Calculated properties

r2SCAN on HSE06 geometries gives the point defect C_i in β-Si3N4 (charge +1, spin 1/2, about C1 symmetry, nucleus: N with 1 C at 1.36 Å and 2 Si at 1.72 Å, 1.36 Å from the atom with the most spin) (remark: in a test radical the isotropic part was over 25% off the all-electron value) a ¹⁴N isotropic hyperfine coupling constant of 1.05 MHz and a dipolar hyperfine coupling T of ¹⁴N (A∥ = A_iso + 2T) of 3.62 MHz.